When (cyclopentadienyl)tris(dimethylamido)hafnium adsorbed on a full inhibitor layer of trimethoxy(phenyl)silane (bound by SiPh(OMe)3 + H* → SiC8H11O2* + CH4O; 2.5 per nm²), less one molecule per cell, on non-crystalline HfO$_2$ with 6.7 surface OH groups per square nanometer (1.19 nm² of surface per supercell) is calculated with r²SCAN+rVV10 (remark: not checked against measurements; one patch of a glass that a learned potential made; the reference layer relaxed to a lower form), the non-dissociative adsorption energy (negative if bound) is -1.10 eV. When MoCl5 adsorbed on a full inhibitor layer of octylphosphonic acid (bound by OctPO3H2 → PC8H18O3* + ½ H2; 5.4 per nm²) on bare W(110) (1.48 nm² cell) is calculated with r²SCAN+rVV10 (remark: not checked against measurements; the adsorbed precursor is ionized, so this holds only at about one per cell), the non-dissociative adsorption energy (negative if bound) is -1.70 eV. When H2 adsorbed on a full inhibitor layer of 1,3-dimethylimidazol-2-ylidene (bound by IMe → C5H7N2* + ½ H2; 3.4 per nm²) on Cu (111), bare (1.48 nm² of surface per supercell) is calculated with RPBE//r²SCAN+rVV10 (remark: r2SCAN+rVV10 missed its lab check on layers' densities and losses), the non-dissociative adsorption energy (negative if bound) is 0.02 eV. We ran r²SCAN+rVV10 on ZrCl4 adsorbed on a full inhibitor layer of aniline (bound by aniline → C6H6N* + ½ H2; 4.5 per nm²), less one molecule per cell, on clean (100)-oriented TiN surface (1.78 nm² of surface per supercell) (remark: not checked against measurements; its electronic state is in doubt) and found that its non-dissociative adsorption energy (negative if bound) is -1.54 eV. We ran HSE06-D3(BJ)//r²SCAN+rVV10 on bis(ethylcyclopentadienyl)ruthenium adsorbed on a full inhibitor layer of benzoic acid (bound by PhCOOH + OH* → C7H5O2* + H2O; 3.4 per nm²), less one molecule per cell, on non-crystalline SiO$_2$ with 4.1 surface OH groups per square nanometer (1.45 nm² of surface per supercell) (remark: not checked against measurements; one patch of a glass that a learned potential made; the slab has a lower form) and found that its non-dissociative adsorption energy (negative if bound) is -1.26 eV. We ran optB88-vdW//r²SCAN+rVV10 on bis(ethylcyclopentadienyl)ruthenium adsorbed on a full inhibitor layer of (dimethylamino)trimethylsilane (bound by SiMe3(NMe2) → SiC3H9* + C2H6N*; 1.1 per nm²), less one molecule per cell, on Ru(0001) + (2×2)-O_hcp at θ = 1/4 (1.76 nm² of surface per supercell) (remark: not checked against measurements) and found that its non-dissociative adsorption energy (negative if bound) is -1.46 eV.